We ran HSE06 on r²SCAN geometries on an H atom (of a hydroxyl; nearest O at 0.969 and 2.64 Å; its O has Zn at 1.95 Å (which has 4 O), Zn at 2.07 Å (4 O), In at 2.35 Å (6 O)) at interstitial H (charge +1; as a hydroxyl; nearest metals Zn at 2.4 Å, Zn at 2.5 Å, In at 2.7 Å, Ga at 3.5 Å and In at 3.6 Å) in amorphous InGaZnO4 of low density (5.24 g/cm³) (remark: such values missed their lab check, which had only other elements; a learned potential made the glass) and found that its ²H quadrupole coupling C_Q (eQV_zz/h) is 0.296 MHz and its EFG tensor asymmetry is 0.02.